{"compound": "KNiRhS3", "space_group": "P2_1/m", "method": "r2SCAN meta-GGA", "electron density-of-states effective mass [m_e]": 9.2, "CB effective density of states at 300 K [cm^-3]": 6.9e+20, "energy distance to the next-lowest conduction band with the same spin orientation [eV]": 0.33, "valence-band hole effective mass [m_e]": 1.8, "m*_DOS,h [m_e]": 3.4, "effective density of states in the valence band at 300 K [cm^-3]": 1.5e+20}
{"compound": "K6VBr8", "space_group": "Fm-3m", "method": "r2SCAN+U+rVV10", "electron density-of-states effective mass [m_e]": 1.9, "CB effective density of states at 300 K [cm^-3]": 6.7e+19, "energy distance to the next-lowest conduction band with the same spin orientation [eV]": 0.20, "energy separation to the opposite-spin conduction band minimum [eV]": 0.22, "valence-band hole effective mass [m_e]": 28, "m*_DOS,h [m_e]": 17}
{"compound": "C18H13AuFP", "space_group": "P-1", "method": "r2SCAN+rVV10", "electron density-of-states effective mass [m_e]": 3.2, "CB effective density of states at 300 K [cm^-3]": 1.4e+20, "E_CB2 − E_CB1 [eV]": 0.08, "valence-band hole effective mass [m_e]": 15, "m*_DOS,h [m_e]": 8.0, "effective density of states in the valence band at 300 K [cm^-3]": 5.7e+20}
{"compound": "C12H10N2PtS2", "space_group": "C2/c", "method": "r2SCAN+rVV10", "electron density-of-states effective mass [m_e]": 5.6, "CB effective density of states at 300 K [cm^-3]": 3.3e+20, "E_CB2 − E_CB1 [eV]": 0.00, "valence-band hole effective mass [m_e]": 4.6, "m*_DOS,h [m_e]": 4.5, "effective density of states in the valence band at 300 K [cm^-3]": 2.4e+20}